RPBE run on carbon, two-dimensional (2D) nanosheet (remark: without LO-TO splitting) finished: ω_max(Γ) = 1547 cm⁻¹
GFN1-xTB (tight binding) run on Al1 Ga1 P2 (R3m) finished: mean atomic volume = 21.9 Å3/atom
DFT (r2SCAN) run on Nb1 Ru3 Ta1 Ti1 (Pmm2), (001)-plane biaxial strain: -2.25% (remark: doubtful) finished: E(ε) − E(0) = 16.58 meV per atom
revPBE run on WTe2, sheet finished: ionisation energy = 4.60 eV